Computed values

Zn at the Σ7 (21-30)[0001] symmetric tilt grain boundary in hcp Ru (one solute atom per 0.61 nm²) was studied in PBEsol (remark: only its sign in r2SCAN was checked against measurements; the host has moments that may be an artifact), where its effect of solute on work of separation, per solute atom, Rice-Wang (positive = cohesion-enhancing, negative = embrittling), ground-state solute site on either fracture surface equals -1.20 eV.
Within HSE06, a Ge vacancy in diamond-cubic germanium (at the measured lattice, charge -1, spin 1/2, about Cs symmetry, nucleus: Ge with 4 Ge at 2.46 to 2.53 Å, 5.75 Å from the atom with the most spin) (remark: probably depends on the cell's size; sensitive to the k-mesh) is found to have a N↑ − N↓ in the atom's Voronoi cell of 0.036 electrons, an integrated s spin density inside the atomic PAW sphere of 0.005 electrons and a p contribution to the site's PAW-sphere spin magnetisation of 0.018 electrons.
W at the Σ11 [1-10] symmetric tilt grain boundary with (113) boundary plane in fcc Ir (on Ir sites, solute coverage 8.16 atoms/nm²) was studied in PBEsol+SOC + Landauer transport (remark: the same calculation in r2SCAN missed its lab check on pure metals' clean boundaries; may not be converged), where its change in specific resistance relative to the clean grain boundary equals 0.533 fΩ m², its specific resistance (resistance × area) equals 0.862 fΩ m², its mean electron reflectivity equals 62.5 % and its area-normalised Landauer conductance, G/A equals 0.7257 ×10¹⁵ S/m².
Within LAK on r2SCAN geometries, an In atom (neighbours O at 2.10, 2.11, 2.11, 2.20 and 2.35 Å; nearest metal In at 3.08 Å; 2.36 Å from the defect) at an O vacancy (charge +1; the missing O was bonded to 1 In, 1 Ga and 2 Zn; nearest metals Ga at 1.7 Å, Zn at 2.3 Å, In at 2.4 Å, Zn at 2.5 Å and Zn at 3.3 Å) in amorphous mixed oxide of indium, gallium and zinc in the atomic proportions 4:1:1 (remark: not checked against measurements; a learned potential made the glass; it may ionize in a larger cell; the isotropic part lacks core polarization; this form is never the stable one in HSE06) is found to have an isotropic hyperfine parameter a for In-115 of 339 MHz, a ¹¹⁵In A-tensor principal value (smallest by absolute value) of 313 MHz, a middle eigenvalue of the In-115 hyperfine matrix (ordered by magnitude) of 315 MHz and a principal ¹¹⁵In hyperfine coupling constant of greatest magnitude of 390 MHz.
Within optB88-vdW//rev-vdW-DF2, the elementary step CC(O)CC(C)O* + * → CC(C)O* + CCO* on Mo(321) (remark: the same calculation in rev-vdW-DF2 missed its lab check) is found to have a forward activation barrier from the adsorbed reactant of 1.28 eV.
Within ωB97X-D3(BJ), gaseous Hf(OMe)3(SMe)⁺ (doublet, cation of: (methanethiolato)trimethoxohafnium) is found to have a zero-point vibrational energy of 4.462 eV.
Se(OH)⁺ formation from gas-phase SeO(OH) (e⁻ + SeO(OH) → Se(OH)⁺ + O + 2e⁻) was studied in ωB97M-V//ωB97X-D3(BJ) (remark: not checked against measurements), where its 0 K thermochemical limit for the reaction equals 13.17 eV.
Within r2SCAN, Ta-doped Σ3 (112)[1-10] symmetric tilt grain boundary of fcc Rh (Rh-site substitution, d = 3.6 Å from the GB plane, GB area per solute 0.71 nm²) (remark: this method missed its lab check) is found to have a segregation energy relative to a substitutional site in bulk Rh (negative = favorable segregation) of 0.10 eV.
Within rev-vdW-DF2, CH3NC(CH2)NCH2 dissociation into CH3NCCH2 and CH2N on the Si-terminated (011) surface of MnP-type RhSi (lattice axes b < a < c) (remark: this method missed its lab check) is found to have a forward activation barrier from the adsorbed reactant of 0.84 eV.
SiHF* → SiF* + H* on W(110) was studied in RPBE//rev-vdW-DF2 (remark: not checked against measurements), where its ΔE_rxn (species adsorbed separately) equals -0.46 eV.
Te on Ga's site in free-standing monolayer GaTe was studied in r2SCAN+rVV10 (remark: not checked against measurements), where its neutral formation energy referenced to solid Te and solid Ga equals 2.39 eV, its formation energy in charge state 0 with the chemical potentials at the Ga-rich limit equals 3.11 eV and its formation energy in charge state 0 with the chemical potentials at the Te-rich limit equals 1.68 eV.
Within B2GP-PLYP-D3(BJ)//ωB97X-D3(BJ), the gas-phase dissociation Pb(OH) → Pb + OH (remark: not checked against measurements; an atom's spin-orbit lowering may be too small) is found to have a bond dissociation energy (BDE) at 0 K of 2.87 eV.
Within scalar-relativistic CCSD(T), the isolated neutral N–Rh diatomic system (head-on approach along the lowest potential curve found, at the stated c.m. energy) (remark: not checked against measurements) is found to have a r_min at 1 eV of 1.286 angstrom, a r_min at 3 eV of 1.241 angstrom, a r_min at 10 eV of 1.140 angstrom, a r_min at 30 eV of 0.995 angstrom, a r_min at 100 eV of 0.806 angstrom and a r_min at 300 eV of 0.628 angstrom.
Within r2SCAN on r2SCAN+rVV10 geometries, a Cl atom (bonded to Ga of the surface) of the adsorbed product of the step HfCl4 → HfCl3* + Cl* on bare GaAs(110) (coverage 0.74 per nm²) (remark: the product may have lower forms) is found to have an atoms-in-molecules (AIM) charge on Cl in the ground state of -0.62 e, a Cl Bader charge (core-hole state, incl. hole charge) of 0.05 e and a Bader electrons gained by the adsorbate upon core-hole creation (overestimates the charge transfer) of 0.25.
a single S interstitial in the interior of a freestanding, 2% biaxially compressed 2H-WS2 monolayer was studied in HSE06 (remark: the same atoms are lower as another defect; such values missed their lab check), where its (0/1−) thermodynamic transition level above the valence band edge equals 2.19 eV, its (0/1−) thermodynamic transition level below the conduction band edge equals 0.36 eV and its (0/-1) charge transition level relative to the vacuum level equals -3.84 eV.
Within r2SCAN+rVV10, a shorted capacitor of wurtzite Zn0.67Mg0.33O (0001) between N-ended TaN(111) electrodes (8 cation planes thick, ordered alloy with zigzag chains of the rarer cation, rock-salt TaN strained to fit the film, abrupt single-domain model) (remark: not checked against measurements; an electrode reconstructed; carriers spilled into the film in r2SCAN+rVV10, so barriers and fields reflect a pinned band edge, not the interface) is found to have a fraction of the bulk out-of-plane polarization retained at the center of the film of 101 %.